Calculated properties

## orthorhombic CdCu₂SiS₂Se₂ (space group Fmm2), at p = 0.5 GPa
evGW0@r2SCAN results
calculated smallest valence-to-conduction band gap at the same k-point: 1.436 eV

## wurtzite AlP (space group P63mc), at 2 GPa
r2SCAN results
cell length a: 3.835 Å
cell parameter along the c axis: 6.303 Å
ρ: 2.398 g/cm³
avg. NN distance rNN: 2.351 Å
distance from aluminum to the closest atom in its first coordination shell: 2.351 Å
first-shell Al bond distance (max.): 2.360 Å
lab value: AlP (F-43m) at ambient pressure: density 2.424 g/cm³

## Na2Li2TiO4 (space group C2/m)
PBEsol results
bulk modulus K: 79 GPa

## tetragonal AlZr₂Mg₂ (space group I4/mmm)
PBEsol results
mean atomic volume: 20.6 Å3/atom

## orthorhombic TaInO₄ (space group Cmmm)
r2SCAN results
remark: doubtful
mean κ_lat (T = 300 K): 11.11 W/m-K
isotropic average of the lattice thermal conductivity tensor at 300 K in the absence of isotopic disorder: 11.12 W/m-K

## tetragonal CuPdPtHf (space group I-4m2)
LDA results
remark: doubtful: it includes the strain energy of another functional's geometry
formation energy from the elements: -0.79 eV atom⁻¹

## rhombohedral MgRbAs₃O₆ (space group R3)
r2SCAN+D3(BJ)-ATM results
remark: without LO-TO splitting
top zone-centre optical mode: 871 1/cm

## cubic AlNiCrTi (space group F-43m), [001] axis strained by +2.4%, remaining dimensions unchanged
HSE06 results
net spin moment: 1.25 μB per atom

## Hf2Sn (space group P63/mmc)
PBEsol results
remark: doubtful
near-Fermi-level density of states (DOS, window half-width ≈ 0.2 eV): 0.414 states/eV per atom

## orthorhombic Co₂Mo (space group Cmcm), at p = 20 GPa
HSE06 results
lowest optical-branch frequency at the BZ center (negative for an imaginary mode): 133.3 1/cm

## tetragonal Ca₂K₃F₇ (space group I4/mmm)
r2SCAN results
mean atomic volume: 17.9 Å3/atom

## W2Cr3Mo (space group Amm2)
MS1 results
mean atomic volume: 13.6 Å3/atom

## tetragonal ordered Mg₀.₂₅Cd₀.₇₅Te (space group I-42m)
OFR2 results
mean atomic volume: 33.8 Å3/atom

## tetragonal NiTa (space group P4/nmm), +1.5% equibiaxial strain in (001)
EAM (force field) results
remark: without LO-TO splitting
top zone-centre optical mode: 225 1/cm

## monoclinic Pb₂CoI₆ (space group C2/m)
rVV10 results
mean atomic volume: 39.4 Å3/atom

## Sr2SeTe (space group R-3m)
DD-RSH-CAM results
calculated bandgap energy: 2.93 eV